Computed values

compound & space group & case & method & remark & result \\
\hline
Si$_{0.5}$Ge$_{0.5}$ grown pseudomorphically on Si(001) & - & Ge atom (bonded to 2 Si at 2.39 to 2.69 Å and 2 Ge at 2.45 to 2.52 Å; 2.1 Å from the defect's centre; 6.6 Å into the Si0.5Ge0.5 from the interface) at a Ge vacancy (charge -2; 7.8 Å into the Si0.5Ge0.5 from the interface) in a stack & HSE06 ΔSCF & atoms' shifts narrowly missed their lab check; one small model of the interface & shift in the germanium 2p core-electron binding energy from its mean inside the pristine Si$_{0.5}$Ge$_{0.5}$ -0.90 eV \\
SiO$_{2}$ on strained Si$_{0.75}$Ge$_{0.25}$(001) lattice-matched in plane to Si & - & Ge atom (bonded to 1 H at 1.68 Å, 2 Si at 2.35 to 2.36 Å and 1 Ge at 2.41 Å; bonded to the added H; 7.4 Å into the Si0.75Ge0.25 from the interface) at interstitial H (charge +1; 8.1 Å into the Si0.75Ge0.25 from the interface) in a stack & HSE06 ΔSCF & atoms' shifts narrowly missed their lab check; one small model of the interface; the alloy is an ordered stand-in & shift in the germanium 2p core-electron binding energy from its mean inside the pristine Si$_{0.75}$Ge$_{0.25}$ 1.04 eV \\
m-zirconium oxide & - & germanium–calcium complex (Ge$_\text{Zr}$–Ca$_\text{Zr}$), charge -2, atom: Ge with 6 O at 1.82 to 2.08 Å, part of the defect & PBEsol ΔSCF on r²SCAN geometries & such values missed their lab check & Ge 2p binding energy minus that of germanium substituting for zirconium in charge state 0 -0.43 eV \\
Ge (germanium) & - & antimony–vacancy pair (v$_\text{Ge}$–Sb$_\text{Ge}$), at the measured lattice, charge -3, atom: Ge with 3 Ge at 2.45 to 2.46 Å and 1 Sb at 2.66 Å, 2.7 Å from the defect & HSE06 ΔSCF on r²SCAN geometries & such values missed their lab check; one k-point can split like atoms by about 0.3 eV & Ge 2p core-level binding energy shift from the defect-free crystal -0.59 eV \\
4H-silicon carbide & - & germanium–fluorine complex (Ge$_\text{Si}$–F$_\text{C}$), 4H polytype, charge -1, on the C site with 4 Si at 1.88 to 1.90 Å and the Si site with 4 C at 1.88 to 1.89 Å, atom: Ge with 3 C at 1.95 to 2.06 Å and 1 F at 2.48 Å, part of the defect & r²SCAN ΔSCF & such values missed their lab check & Ge 2p binding energy minus that of germanium substituting for silicon in charge state 0 -0.92 eV; initial-state component of the Ge 2p XPS chemical shift, referenced to germanium substituting for silicon in the 0 charge state -0.62 eV; core-hole screening contribution to the Ge 2p binding-energy shift with respect to substitutional Ge_Si with charge 0 -0.30 eV \\
cubic yttrium(III) oxide & Ia-3 & germanium–germanium complex (Ge$_\text{Y}$–Ge$_\text{Y}$), charge 0, on the Y site with 6 O at 2.25 to 2.33 Å and the Y site with 6 O at 2.28 Å, atom: Ge with 3 O at 1.91 to 2.04 Å, part of the defect & PBEsol ΔSCF on r²SCAN geometries & such values missed their lab check & Ge 2p binding energy minus that of germanium substituting for yttrium in charge state +1 -1.61 eV \\
GaN (gallium(III) nitride) & - & indium–germanium complex (In$_\text{Ga}$–Ge$_\text{Ga}$), charge +1, atom: Ge with 4 N at 1.86 to 1.89 Å, part of the defect & HSE06 ΔSCF on r²SCAN geometries & such values missed their lab check & Ge 2p binding energy minus that of germanium substituting for gallium in charge state +1 -0.05 eV \\